crystal  space group  system  method  remark  result  experiment
Ga2SeS  -  sheet, +1.5% biaxial strain in its plane  GGA-PBEsol  without LO-TO splitting  top zone-centre optical mode 336 cm^-1  -
VTaO5  Cmcm  -  HSE06  -  computed E_gap 2.22 eV  -
SnMgO2  P4mm  at 2 gigapascals  PBE+D3(BJ)  -  computed E_gap 1.15 eV  -
TiSiO4  P2  +2.4% biaxial strain in the (001) plane  GGA-PBE  -  strain energy 4.257 meV per atom; mean in-plane stress σ∥ (positive = tensile) 2.256 GPa  -
PdPtMg2  Fm-3m  +0.5% uniaxial deformation along [111]  GGA-PBE  -  volume per atom 16.0 Å³ per atom  -
SnTiSr2O6  I4/m  +1.6% strain along [100], no Poisson relaxation  rigid-ion Morse (force field)  doubtful: this method may have relaxed the cell to another structure than the given one  lowest optical phonon frequency at Γ (imaginary shown as negative) 35.16 cm^-1  -
metallic silver (Ag)  Fm-3m  -  r²SCAN  -  bulk modulus 103 GPa  bulk modulus = 100 GPa (approximate value)
Ga4In2As5Sb  P3m1  +2% uniaxial deformation along [11-20]  GGA-PBE  -  volume per atom 27.6 Å³ per atom  -
h-BN  P63/mmc  +0.8% uniaxial strain along [11-20]  rev-vdW-DF2  -  CBM effective mass 0.52 m0  -
Ga2In2N3Sb  Amm2  -  PET-OMAD-S (machine-learned potential)  without LO-TO splitting  top zone-centre optical mode 537 cm^-1  -
LiLaW2O8  I-4  -  GGA-PBEsol  -  computed smallest direct gap 4.109 eV  -
MoSeTe  R3m  biaxially strained by -1.2% in the (0001) plane  optB86b-vdW  -  computed smallest direct gap 1.426 eV  -